Hf2ZrS5Se (P3m1), V substituting for Hf (next to 3 S and 3 Se), 12.5% V by PBE+D3(BJ) → net spin moment of the cell 1.001 μB, largest spin moment on one atom 1.103 μB
TiTaCN (R3m), vanadium atom occupying a Ti lattice site, on 1 of 13 sublattice sites by r²SCAN+D3(BJ) → substitution energy 1.5 eV